Calculated properties

Q: What does r2SCAN give for K₃SbO₃ in No. 198?
A: The modulus of the oxygen nuclear quadrupole coupling e²Qq/h is 4.70 MHz and the position of the highest-frequency peak in the oxygen NQR spectrum is 1.40 MHz.

Q: What does r2SCAN give for CsRbZrF₆ in No. 163?
A: The modulus of the rubidium nuclear quadrupole coupling e²Qq/h is 13.6 MHz, the position of the highest-frequency peak in the rubidium NQR spectrum is 6.81 MHz, the EFG tensor eigenvalue V_zz for Zr is 3.31 ×10²¹ V/m², the electric field gradient asymmetry η at the zirconium nucleus is 0.00, the modulus of the zirconium nuclear quadrupole coupling e²Qq/h is 14.1 MHz and the position of the highest-frequency peak in the zirconium NQR spectrum is 4.23 MHz.

Task: estimate the r2SCAN result for SrAu₆Al in No. 123.
Answer: modulus of the aluminum nuclear quadrupole coupling e²Qq/h 0.509 MHz and position of the highest-frequency peak in the aluminum NQR spectrum 0.153 MHz

Task: estimate the r2SCAN result for PtGeS in Pca21.
Answer: modulus of the sulfur nuclear quadrupole coupling e²Qq/h 1.24 MHz and position of the highest-frequency peak in the sulfur NQR spectrum 0.672 MHz

Task: estimate the r2SCAN result for V₃Mo₂Cr₂ in No. 12.
Answer: modulus of the chromium nuclear quadrupole coupling e²Qq/h 3.95 MHz and position of the highest-frequency peak in the chromium NQR spectrum 2.02 MHz

Task: estimate the r2SCAN+U result for SrCuCoF6 in C2.
Answer: modulus of the copper nuclear quadrupole coupling e²Qq/h 125 MHz, position of the highest-frequency peak in the copper NQR spectrum 62.6 MHz, EFG tensor eigenvalue V_zz for Co 8.76 ×10²¹ V/m², electric field gradient asymmetry η at the cobalt nucleus 0.81, modulus of the cobalt nuclear quadrupole coupling e²Qq/h 89.0 MHz and position of the highest-frequency peak in the cobalt NQR spectrum 17.7 MHz

Task: estimate the r2SCAN result for Na₂MgF₄ in No. 55.
Answer: modulus of the magnesium nuclear quadrupole coupling e²Qq/h 6.43 MHz and position of the highest-frequency peak in the magnesium NQR spectrum 1.71 MHz

Q: What does r2SCAN give for Sc₂MgGaC in No. 123?
A: The modulus of the magnesium nuclear quadrupole coupling e²Qq/h is 18.8 MHz, the position of the highest-frequency peak in the magnesium NQR spectrum is 5.65 MHz, the EFG tensor eigenvalue V_zz for Ga is -4.29 ×10²¹ V/m², the electric field gradient asymmetry η at the gallium nucleus is 0.00, the modulus of the gallium nuclear quadrupole coupling e²Qq/h is 17.7 MHz and the position of the highest-frequency peak in the gallium NQR spectrum is 8.87 MHz.